DFT results

Crystal; System; Method; Remark; O-H stretching vibration wavenumber without anharmonic correction [cm^-1]; d_O-H [angstrom]; Bader net charge on hydrogen [e]
interstitial H in amorphous InGaZnO4 of low density (4.75 g/cm³); charge +1, as a hydroxyl whose O is bonded to Ga at 1.93 Å, Zn at 2.18 Å, with the next O 2.16 Å from H; DFT-r2SCAN; "a learned potential made the glass; this method's wavenumbers just missed their lab check"; 3566; 0.975; 0.58
H_i in a-In-Ga-Zn-O (In:Ga:Zn = 3:2:1); charge -1, as a hydroxyl whose O is bonded to Ga at 2.15 Å, In at 2.26 Å, In at 2.40 Å, with the next O 1.73 Å from H; DFT-r2SCAN; "a learned potential made the glass; this method's wavenumbers just missed their lab check"; 3077; 0.998; 0.61